Computed values

Q: What does vdW-DF2 give for powellite (calcium molybdenum oxide) (+6.75% shear strain between [110] and [001])?
A: The effective mass of electrons is 2.66 mₑ.

Task: estimate the r²SCAN result for Be2Se3Te2Zn3 (space group R3m) (at 1 GPa).
Answer: effective mass of electrons 0.17 mₑ

Q: What does WC give for SiC2N4 (space group Pn-3m) (remark: doubtful)?
A: The effective mass of electrons is 1.29 mₑ.

Q: What does LDA give for Al4As4GaP (space group R3m)?
A: The effective mass of electrons is 0.33 mₑ.

Task: estimate the SCAN result for Na4O5Te (space group I4) (+0.5% biaxial strain in the (110) plane).
Answer: effective mass of electrons 0.49 mₑ

Task: estimate the LDA result for rubidium aluminum sulfide (RbAlS2) (space group P4_2/m).
Answer: effective mass of electrons 0.36 mₑ

Task: estimate the HSE06+D3 result for C6H17SbN2O5 (space group P-1).
Answer: effective mass of electrons 1.11 mₑ

Q: What does r²SCAN give for Hg2Mg2SSe3 (space group R3m)?
A: The effective mass of electrons is 0.07 mₑ.

Task: estimate the PBEsol result for BaCaSeTe (space group R3m).
Answer: effective mass of electrons 0.37 mₑ

Q: What does PBEsol give for magnesium gallium oxide (Mg2Ga2O5) (space group P6_3/mmc)?
A: The effective mass of electrons is 0.26 mₑ.

Task: estimate the LDA result for La2STe2 (space group R-3m).
Answer: effective mass of electrons 0.54 mₑ

Q: What does HSE06 give for zirconium titanium oxide (Zr3TiO8) (space group I-42m) (remark: doubtful)?
A: The effective mass of electrons is 2.57 mₑ.

Q: What does r²SCAN give for Cd4Mg3S6Se (space group R3m)?
A: The effective mass of electrons is 0.22 mₑ.

Q: What does PBEsol give for tungsten aluminum oxide (WAlO4) (space group C2/m) (+2% biaxial strain in the (100) plane) (remark: doubtful)?
A: The effective mass of electrons is 2.24 mₑ.

Task: estimate the r²SCAN result for MgZn2InGaO6 (space group Pm) (+1.5% biaxial strain in the (001) plane, other dimensions held).
Answer: effective mass of electrons 0.23 mₑ

Q: What does LDA give for CO2 (space group Pa-3) (at 4 GPa) (remark: doubtful: the pseudopotential, basis or grid may have caused an error)?
A: The effective mass of electrons is 4.28 mₑ.

Q: What does BLYP give for AsPSr2Zn (space group Cmc2_1)?
A: The effective mass of electrons is 0.13 mₑ.

Q: What does r²SCAN+D3(BJ) give for C9H9NO2 (space group P-1) (remark: doubtful)?
A: The effective mass of electrons is 1.47 mₑ.

Task: estimate the r²SCAN+rVV10 result for F4GeMn (space group R-3m).
Answer: effective mass of electrons 0.67 mₑ

Task: estimate the rVV10 result for CCl2Se4 (space group Pna2_1).
Answer: effective mass of electrons 0.54 mₑ

Task: estimate the mBJ result for GeO7SnY2 (space group Cm).
Answer: effective mass of electrons 0.62 mₑ

Task: estimate the r²SCAN result for barium zinc oxide (space group P3_121) (+2% uniaxial strain along [0001]).
Answer: effective mass of electrons 0.40 mₑ

Task: estimate the PBEsol+D3 result for barium calcium cadmium antimonide (BaCaCdSb2) (space group Cmc2_1).
Answer: effective mass of electrons 0.25 mₑ

Task: estimate the HSE06+D3(BJ) result for C2I4O2Pt2 (space group C2/c) (-2.25% biaxial strain in the (001) plane, other dimensions held) (remark: doubtful).
Answer: effective mass of electrons 1.43 mₑ